Computed values

When the recoil ejection of Cl from the surface of p(2×2)-reconstructed Si(100) slab (initially adsorbate-free, tilted dimers) with Cl added at a surface density of 6.8 nm⁻² (single trajectory, topmost Cl bonded to 1 surface Si atom and given 5.109 eV of kinetic energy along the outward normal, 1.18 nm² supercell, T = 0 K) is calculated with r²SCAN molecular dynamics, the atomic-sphere magnetic moment of the Cl at t = 10.13 fs is 0.00 μB, the atomic-sphere magnetic moment of the Cl at t = 22.52 fs is 0.00 μB, the atomic-sphere magnetic moment of the Cl at t = 38.03 fs is 0.00 μB, the atomic-sphere magnetic moment of the Cl at t = 58.63 fs is 0.41 μB and the atomic-sphere magnetic moment of the Cl at t = 82.47 fs is 0.50 μB.
We ran PBEsol on rescaled r²SCAN geometries on the Ar–vacancy complex in Cu (Fm-3m) (Ar coordinated by 12 Cu, vacancy formation energy included, referenced to Ar gas) (remark: not checked against measurements) and found that its E_sol (no ZPE) is 5.88 eV and its solution energy with zero-point vibrational energy (ZPVE) evaluated at the r2SCAN level is 5.91 eV.
When an interstitial Ru atom in phosphosilicate glass with P/Si ratio 1/8 (charge state +1, averaged over cells) is calculated with HSE06 on r²SCAN geometries (remark: not checked against measurements; the glass is a bond-switching model), the barrier to diffuse 10 Å from its lowest-energy site is 1.03 eV.
When hexafluorobutadiene adsorbed on Ge(100)-(2×1), with one H on each dimer atom (coverage 0.78 per nm², reacted: C4HF6 (with H from the surface, on Ge), 1 C-F bond opened and 1 C-F bond formed) is calculated with ωB97M-V//r²SCAN+rVV10 (remark: not checked against measurements; other products may be lower), the reactive adsorption energy E_ads vs. gas-phase adsorbate (more negative = stronger binding) is -2.59 eV.
When polar orthorhombic (Pca21) HfO2 with Ce on 6.25% of the cation sites ((001) film at 0% biaxial strain, one quasi-random Hf30Ce2O64 cell, lowest unconstrained path found for polarization reversal in 32 formula units) is calculated with r²SCAN+rVV10, the volume per cation at the transition state is 33.68 Å³ and the calculated bandgap (at the transition state) is 2.39 eV.
When one HF molecule in hydrogenated amorphous silicon, with 10% H (modelled as H12Si108) (at one cell's bottleneck, in a ring of 16 Si atoms, centred 1.39 Å from the nearest atom of the undisturbed glass, closest contact H to H 1.22 Å) is calculated with PBE0-D3(BJ) on r²SCAN+rVV10 geometries (remark: not checked against measurements; a learned potential made the glass; for the intact gas, which may also react with the glass), the overall permeation barrier along the optimal minimum-energy path (MEP) through the glass, referenced to the isolated gas species is 0.75 eV and the overall diffusion barrier along the optimal minimum-energy path (MEP) through the glass, referenced to the lowest-energy site is 0.97 eV.
We ran HSE06 on H on O's site in ferroelectric LiNbO3 (R3c) (remark: the host's gap is unsure; this method missed its lab check) and found that its trap level Et − Ev (3+/+) is 3.25 eV, its trap depth Ec − Et (3+/+) is 1.98 eV, its trap level Et − Ev (+/0) is 4.38 eV and its trap depth Ec − Et (+/0) is 0.85 eV.
When the gas-phase dissociative electron attachment e⁻ + WO2Br → WOBr + O⁻ is calculated with B2GP-PLYP-D3(BJ)//ωB97X-D3(BJ) (remark: not checked against measurements), the Eth (thermochemical, 0 K) is 5.94 eV.
We ran rev-vdW-DF2//r²SCAN+rVV10 on initially bare monoclinic HfO2(-111), after replacing 0.8 O per nm² by 2 Br each (1.31 nm² cell) and found that its vacuum level offset between the modified and unmodified surfaces (modified minus unmodified), referenced to the bulk-like region of the slab is 0.37 eV.
We ran RPBE on vacancy-mediated Ru diffusion on the Rh sublattice in fcc Rh (path: the lowest for long-range travel) (remark: a rival form or path lies close; the same calculation in PBEsol missed its lab check) and found that its ΔVm (> 0 if the migration barrier rises under compression) is 3.5 Å³, its lowest slope of migration energy vs. tensile biaxial strain in the (111) plane among hop orientations is -92 meV/%, its strain derivative of the migration barrier for biaxial strain in the (111) plane (tensile positive), maximum over orientations is -65 meV/%, its (∂Em/∂ε)_min over orientations, uniaxial stress along [100], tension positive is -118 meV/% and its max. dE_m/dε over orientations (uniaxial stress ∥ [100], tensile ε > 0) is 27 meV/%.
We ran HSE06 on the F_O defect in a-In-Ga-Zn-O with a cation ratio of In:Ga:Zn = 4:1:1 (for EF at the conduction band minimum and ½F2 and ½O2 reservoirs, at the oxygen site formerly bound to indium at 2.11, 2.11 and 2.11 Å) (remark: a learned potential made the glass; not checked against measurements; one site in one model; may include the glass's own relaxation) and found that its defect formation energy, q = +1 is -1.15 eV.
We ran PBE0-D3(BJ)//ωB97X-D3(BJ) on gaseous MoCp(CO)2⁺ (triplet, cation of: dicarbonyl(cyclopentadienyl)molybdenum) (remark: the singlet is spin-contaminated, so the true gap may differ much; a ground state's spin is unsure) and found that its Eel(S = 0) − Eel(S = 1) is 0.09 eV.
When the gas-phase dissociative electron attachment e⁻ + Si(allyl)F3 → SiF3 + allyl⁻ is calculated with CCSD(T)//ωB97X-D3(BJ) (remark: not checked against measurements), the Eth (thermochemical, 0 K) is 3.17 eV.
We ran r2SCAN on an O atom (bonded to 2 Ga and 1 Zn; 3.55 Å from the defect) at an O vacancy holding one H (charge -1; as H on metal; the missing O was bonded to 3 Ga; nearest metals Ga at 1.8 Å, Ga at 2.2 Å, Ga at 2.4 Å, Ga at 2.8 Å and Zn at 3.2 Å) in amorphous oxide with a metal composition of In:Ga:Zn = 1:4:1 (remark: such values missed their lab check; a learned potential made the glass; it may ionize in a larger cell; metals trap two of the electrons, and in HSE06 such forms are almost never as stable as charge +1) and found that its ¹⁷O NMR quadrupolar coupling parameter C_Q is 5.16 MHz and its EFG asymmetry parameter η is 0.46.
We ran r²SCAN ΔSCF on the O–N complex (O_C–N_C) in diamond (C) (charge +1, atom: N with 3 C at 1.46 Å, part of the defect) (remark: such values missed their lab check) and found that its N 1s core-level binding energy shift relative to substitutional N on the C site in charge state +1 is -3.31 eV, its initial-state contribution to the N 1s core-level shift relative to substitutional N on the C site in charge state +1 is -4.01 eV and its N 1s XPS shift due to final-state effects (referenced to nitrogen substituting for carbon in the +1 charge state) is 0.70 eV.
We ran rev-vdW-DF2 on Co(CO)4(ads) on CoAl(110) with Al/Co termination (remark: this method missed its lab check on binding energies; some starts fell apart, so it may be short-lived) and found that its Gibbs adsorption energy within the harmonic approximation at 200 °C and 10 Pa is -2.44 eV, its Gibbs adsorption energy within the harmonic approximation at 300 °C and 10 Pa is -2.15 eV and its Gibbs adsorption energy within the harmonic approximation at 400 °C and 10 Pa is -1.86 eV.
We ran PBEsol ΔSCF on r²SCAN+rVV10 geometries on an F atom (bonded to Ga of the surface; accepting an H bond from O) of reacted F2 (split into F (on Ga and Zn) and F (on Ga)) on amorphous InGaZnO4 with 6.9 OH per nm² (coverage 0.86 per nm²) (remark: its lab check passed, but had no case like this; one small patch, and a learned potential made the glass; the surface is metastable, as it has a lower form; other products may be lower) and found that its F 1s BE (vs. E_vac of the adsorbate-free surface, one-point calibration to experiment) is 688.86 eV.
When the gas-phase reaction NH2Br → NH2 + Br is calculated with ωB97M-V//PBE0-D3(BJ) (remark: not checked against measurements), the BDE at 298 K is 207.6 kJ/mol, the reaction Gibbs energy, ΔrG, at T = 298 K and p = 1 bar is 172 kJ/mol, the reaction Gibbs energy, ΔrG, at T = 500 K and p = 1 bar is 148 kJ/mol and the reaction Gibbs energy, ΔrG, at T = 700 K and p = 1 bar is 123 kJ/mol.
When Pca21-phase Hf0.5Zr0.5O2 doped with 6.25% Ga and 6.25% Sc (cation-site basis) and containing 3.12% compensating O vacancies (O-site basis) (stress-free, Hf14Zr14Ga2Sc2O62 SQS supercell, one configuration) is calculated with HSE06 (remark: not checked against measurements; the polar phase is strongly distorted; a more distorted form of the stress-free polar phase is lower), the one third of the trace of the optical dielectric tensor is 4.43.
We ran r2SCAN on a Zn atom (neighbours O at 1.83, 1.84 and 2.04 Å; nearest metal In at 2.90 Å; 2.4 Å from the defect) at an O vacancy (charge +2; the missing O was bonded to 1 Ga and 2 Zn; nearest metals Zn at 2.4 Å, Zn at 2.5 Å, Ga at 2.7 Å, In at 2.9 Å and Ga at 3.4 Å) in amorphous oxide with a metal composition of In:Ga:Zn = 5:1:3 (remark: not checked against measurements; a learned potential made the glass; without the cell's charged background, about 0.2 eV higher per unit of positive charge; with the core hole its sign may differ) and found that its initial-state Zn 1s core-level shift (CLS) from the mean Zn binding energy in the defect-free film is 1.25 eV and its initial-state zinc 1s core-electron binding energy minus that of the same atom without the defect is 1.01 eV.
When the unimolecular decomposition of the isolated AsH2(CF3) cation to AsH2 + CF3⁺ is calculated with ωB97M-V//ωB97X-D3(BJ) (remark: not checked against measurements), the D(0 K) is 1.61 eV.
When a Ga atom (bonded to 4 O; to 5 O without the defect; 2.37 Å from the defect) at an O vacancy holding one H (charge +1; as H on metal; the missing O was bonded to 1 In, 2 Ga and 1 Zn; nearest metals Zn at 1.9 Å, In at 2.0 Å, Ga at 2.4 Å, Ga at 2.9 Å and Ga at 3.2 Å) in amorphous oxide with a metal composition of In:Ga:Zn = 1:2:1 is calculated with r2SCAN (remark: not checked against measurements; a learned potential made the glass; includes a lasting rearrangement of the glass; without the cell's charged background, about 0.2 eV higher per unit of positive charge; with the core hole its sign may differ), the initial-state Ga 1s core-level shift (CLS) from the mean Ga binding energy in the defect-free film is 0.10 eV and the initial-state gallium 1s core-electron binding energy minus that of the same atom without the defect is 0.18 eV.
We ran r²SCAN+rVV10 on wurtzite Al0.75Sc0.25N with Ca on 2.08% of the cation sites and Hf on 2.08% of the cation sites (stress-free, one quasi-random Al34Sc12HfCaN48 cell, uniform polarization reversal through the layered hexagonal structure) (remark: not checked against measurements) and found that its ferroelectric switching barrier is 116.3 meV per formula unit, its reaction energy of polarization switching, E_final − E_initial, without dopant rearrangement is 10.2 meV per formula unit and its half the switched polarization along c is 114.4 μC/cm2.
When the reaction [C5H7O2]* + WCl5 → Cl* + [C5H7O2]WCl4* at a full inhibitor layer of acetylacetone (enol) (bound by Hacac + OH* → C5H7O2* + H2O; 3.6 per nm²), less one molecule per cell, on amorphous Al2O3 with 7.2 OH/nm² (1.11 nm² supercell, gas pressure 10 Pa) is calculated with transition-state theory on rev-vdW-DF2//r²SCAN+rVV10 (remark: not checked against measurements; a surface atom is drawn up, over an unknown barrier; from a constrained structure, not a true saddle; one patch of a glass that a learned potential made; the slab has a lower form; with estimated vibrations), the lg(k/s⁻¹) for the reaction starting from the adsorbed state, 400 °C is 10.1.